Computed values

r2SCAN+rVV10 run on single Ti atom adsorbed on Ag(111) at a biaxial strain of −1.5% (remark: this method missed its lab check on metal adatoms) finished: adsorption energy from the free atom (negative if bound) = -2.492 eV
RPBE run on sodium adatom on copper (111) (remark: the same calculation in r2SCAN+rVV10 missed its lab check on metal adatoms) finished: adsorption energy from the free atom (negative if bound) = -1.809 eV